We ran HSE06 (partly with r2SCAN force constants) + T-matrix and Boltzmann transport on a Li_In center in bixbyite indium oxide (C2 In site, +1 charge, spin-polarized with 1 unpaired electron(s), phonon–carrier scattering neglected) (remark: the same calculation in r2SCAN missed its lab check on dopants that give free carriers; the defect's scattering is probably a little low; leaves out scattering by the defect's spin or reorientation; rough, as an atom is too loosely held to be harmonic) and found that its lattice thermal conductivity at 300 K for a defect concentration of 1 × 10¹⁷ cm⁻³ is 12.8 W/mK, its 300 K lattice thermal conductivity at a defect density of 1E18 cm-3 is 12.7 W/mK, its kL (300 K, defect conc. 1e19 cm⁻³) is 12.3 W/mK and its 300 K lattice thermal conductivity at a defect density of 1E20 cm-3 is 10.0 W/mK. We ran r2SCAN + T-matrix and Boltzmann transport on a Ba_In center in indium gallium zinc oxide in R3m (ordered model, q = -1, n_def = 1×10²⁰ cm⁻³, without phonon-carrier scattering) (remark: this method missed its lab check on dopants that give free carriers; the defect's scattering is probably a little low; the real, disordered material conducts heat much less well) and found that its κ_lat perpendicular to c at 300 K is 21.9 W/mK and its κL ∥ c at 300 K is 14.9 W/mK.